Calculations on the (110) face of Co5Pd (P4/mmm) (3.6 Å thick) with DFT-PBEsol yield an E_surf of 2.52 J/m^2.
With MACE-MPA-0 (machine-learned potential), we obtain for Pt5PdCu4 (P4/mmm) (remark: without LO-TO splitting) an ω_max(Γ) of 199 cm^-1.
Calculations on the (100) surface of Fe3Ni2 (Pmna) (4.0 Å film) with MEAM (force field) yield an E_surf of 2.03 J/m^2.
With DFT-HSE06, we obtain for V(Sr)^× in Sr2Ag4SbAs3 (P-4m2) (30 atoms/cell) a mean density of states in a window of roughly ±0.4 eV centred on E_F of 0.267 states/eV per atom.
Calculations on a neutral Ir vacancy in La8Ir3Te4Se (R-3m) (32-atom cell) with DFT-PBEsol yield a mean density of states in a window of roughly ±0.4 eV centred on E_F of 0.784 states/eV per atom.
With r²SCAN+rVV10, we obtain for the (100) face of MoIr2Co (I4/mmm) (3.8 Å thick) a net spin moment of 0.58 Bohr magnetons per atom.
With DFT-r2SCAN, we obtain for a (110) surface slab of Mn2FeGe (thickness of about 8 Å, with substitution of the outermost Mn by Re) a net spin moment of 1.06 Bohr magnetons per atom.
With PET-OMat-S (machine-learned potential), we obtain for the (100) face of Zr6AuAg (I4/mmm) (9.0 Å thick) an E_surf of 1.47 J/m^2.
Calculations on a neutral Se-on-Mo antisite in W3MoSe4Te4 (P-6m2) (48-atom cell) with RS-DDH (remark: doubtful: the run may have ended in a false, metastable or unconverged electronic or spin state) yield a calculated ε(lowest unoccupied) − ε(highest occupied) of 0.000 eV, a total spin moment m_s of the cell of 0.500 μB and a maximum atom-resolved spin moment of 0.096 μB.
With DFT-PBEsol, we obtain for CoSi (Pnma) a mean density of states in a window of roughly ±0.2 eV centred on E_F of 0.564 states/eV per atom, an electron spin polarization in an energy window around E_F of -8.24 % and a maximum atom-resolved spin moment of 0.159 μB.
With N12, we obtain for Hg substituting for Ag in Ag2SnSSe2 (Cm) (1 in 12) (remark: doubtful: it includes the strain energy of another functional's geometry) a substitution energy E_sub of 0.27 eV.
Calculations on Sn substituting for Zn in stannite Cu2ZnSiTe4 (I-42m) (1 in 4) with DFT-r2SCAN yield a substitution energy E_sub of 1.79 eV.